DFT results

r²SCAN+rVV10 run on Cu2HgSnTe3Se (Cm) (remark: 25% if the elements aren't told apart) finished: surface area fraction of the dominant form on the equilibrium crystal shape = 16 %